First-principles data

Compound  Symmetry  System  Theory  Remark  Specific surface energy [J m-2]
TiMo2  Fmmm  (010) surface, film thickness 11.4 Å  PET-OMAD-S (machine-learned potential)  -  2.54
ordered W0.5Mo0.5  Cmme  (110) surface, film thickness 7.7 Å  EAM (force field)  -  2.77
Ta2O5  Cmmm  (010) surface, 6.6 Å film  MACE-MPA-0 (machine-learned potential)  -  0.70
C40 CrSi2  P6222  (0001) surface, 4.2 Å film  LAK  doubtful: it includes the strain energy of another functional's geometry  1.58
ordered W0.5Mo0.5N  Pmm2  (110) surface, film thickness 7.0 Å  PET-OMAD-S (machine-learned potential)  -  1.76
ZrSi2  Fddd  (110) surface, 6.6 Å film  GGA-PBEsol  doubtful: it includes the strain energy of another functional's geometry  2.27
ordered Cd0.5Hg0.5Te  P3m1  (11-20) surface, film thickness 9.2 Å  r²SCAN  -  0.17
zinc-blende GaN  F-43m  (110) surface, 11.1 Å film  Tersoff (force field)  -  2.04
In2Ga2PAs3  R3m  (11-20) surface, film thickness 10.2 Å  r²SCAN  doubtful: it includes the strain energy of another functional's geometry  0.57
TiTaC  P3m1  (11-20) surface, film thickness 10.7 Å  GGA-PBEsol  -  3.27
C54 titanium disilicide  Fddd  (001) surface, film thickness 10.6 Å  GGA-PBE  doubtful: it includes the strain energy of another functional's geometry  1.88
O3-NaRhO2  -  (11-20) surface, film thickness 9.4 Å  GGA-PBE  doubtful: it includes the strain energy of another functional's geometry  1.71